First-principles data

- AgAl5 (space group P-3m1, No. 164): EAM (force field) B_0 87 GPa